Q: What does DFT-HSE06 give for HfIrGe (Pnma) (geometry optimized at the r²SCAN level, axis convention b < a < c)?
A: The average Fermi velocity is 3.52 ×10⁵ m/s.

Task: estimate the r2SCAN + spin-orbit coupling result for Li2CdPb (Fm-3m) (r2SCAN structure).
Answer: average Fermi velocity 11.4 ×10⁵ m/s

Q: What does LAK give for ZrW$_{2}$ (Fd$\bar{3}$m) (cell and coordinates from the r²SCAN meta-GGA)?
A: The average Fermi velocity is 6.94 ×10⁵ m/s.

Task: estimate the LAK result for V$_{3}$GeN (Cmcm) (DFT-r2SCAN optimised structure, a$_{0}$ < c$_{0}$ < b$_{0}$) (remark: a lower, magnetic state may exist).
Answer: average Fermi velocity 3.04 ×10⁵ m/s